At the PBEsol level, a (11-20) slab of Hf2CSe [R3m] (6.8 Å film) shows a density of states within about 0.2 eV of the Fermi energy of 0.444 states/eV per atom. According to HSE06, a (010) slab of AgAuCuSn (about 9 Å thick (on the ordered crystal's own axes), with Pd for the outermost Ag) (remark: doubtful) has a density of states within about 0.2 eV of the Fermi energy of 0.292 states/eV per atom. According to r²SCAN, a (10-10) slab of Ti2Co3Ge [P63/mmc] (12.5 Å film) has a density of states within about 0.2 eV of the Fermi energy of 1.019 states/eV per atom. According to r²SCAN, a (110) slab of Hf3Mn2Ag [P4/mmm] (4.4 Å film) has a density of states within about 0.2 eV of the Fermi energy of 1.010 states/eV per atom, a spin polarisation of the electronic states near the Fermi level of -15.55 % and a largest local spin magnetic moment μ_spin of 2.716 Bohr magnetons. At the TM level, the (110) surface of PdNiSb [F-43m] (10.4 Å film) shows a density of states within about 0.2 eV of the Fermi energy of 0.745 states/eV per atom. At the r²SCAN level, a (100) slab of Fe4Pt2Pd2Ni [C2/m] (16.1 Å film) shows a density of states within about 0.2 eV of the Fermi energy of 0.630 states/eV per atom, a spin polarisation of the electronic states near the Fermi level of -57.31 % and a largest local spin magnetic moment μ_spin of 3.305 Bohr magnetons. According to r²SCAN+D3(BJ), a free-standing 2D crystal of BiTeSe4 [P-1] (3 layers) has a density of states within about 0.2 eV of the Fermi energy of 0.536 states/eV per atom. At the PBEsol level, a (110) film of EuIn4 (about 9 Å thick, with Tl for the outermost In) (remark: doubtful) shows a density of states within about 0.2 eV of the Fermi energy of 0.770 states/eV per atom and a spin polarisation of the electronic states near the Fermi level of 49.73 %. According to r²SCAN, TaNbW4 [P-3m1] has a density of states within about 0.2 eV of the Fermi energy of 0.427 states/eV per atom. According to HSE06+D3(BJ), a free-standing 2D crystal of HfNb2Te6 [C2/m] (2 layers) has a density of states within about 0.2 eV of the Fermi energy of 0.453 states/eV per atom. According to HSE06, the (110) surface of HfPd2Ag [P4/mmm] (7.2 Å film) (remark: doubtful) has a density of states within about 0.2 eV of the Fermi energy of 0.360 states/eV per atom. According to optB88-vdW, a (11-20) film of CaNbB4 (about 8 Å thick) has a density of states within about 0.2 eV of the Fermi energy of 0.406 states/eV per atom. According to rVV10, a free-standing 2D crystal of Sn2Te3 [R-3m] (1 layer) (remark: doubtful) has a density of states within about 0.2 eV of the Fermi energy of 0.618 states/eV per atom. According to HISS, a (110) slab of Y5NiAu4 [P4/mmm] (7.5 Å film) has a density of states within about 0.2 eV of the Fermi energy of 0.656 states/eV per atom. At the LDA level, K2VBr6 [C2/m] shows a density of states within about 0.2 eV of the Fermi energy of 0.747 states/eV per atom, a spin polarisation of the electronic states near the Fermi level of 100 % and a largest local spin magnetic moment μ_spin of 1.215 Bohr magnetons. According to PBEsol, Sc4PdGa3 [P4/mmm] has a density of states within about 0.2 eV of the Fermi energy of 0.448 states/eV per atom, a G_Hill of 37.60 GPa, a VRH Young's modulus of 99.42 GPa, an elastic modulus C11 of 116.1 GPa, an elastic modulus C12 of 85.24 GPa and an elastic modulus C13 of 81.48 GPa.